Simulation summary

crystal  symmetry  functional  calculated electronic energy gap E_g in the G0W0 approximation [eV]  experimental value
lead dioxide (PbO2)  P-3m1, trigonal  G0W0 from r2SCAN  1.28  PbO2 (β, P42/mnm): optical gap = 1.7 eV